Q: What does r2SCAN + transition-state theory with r2SCAN vibrations give for hafnium monosilicide (HfSi) (Pnma) (0.2 atomic percent excess silicon) (remark: this method missed its lab check on diffusion in compounds; a lower path may exist)?
A: The Arrhenius activation energy at 300 °C of the net-transport (not tracer) diffusivity of Si (along c) is 3.34 eV, the log10 of the net-transport (not tracer) diffusivity of Si in cm²/s at 100 °C (along c) is -50.8, the log10 of the net-transport (not tracer) diffusivity of Si in cm²/s at 300 °C (along c) is -35.0, the log10 of the net-transport (not tracer) diffusivity of Si in cm²/s at 400 °C (along c) is -30.7, the prefactor of the net-transport (not tracer) diffusivity of Si (along c) is 2e-06 cm²/s and the activation volume of the net-transport (not tracer) diffusivity of Si (along c) is 1.42 atomic volumes.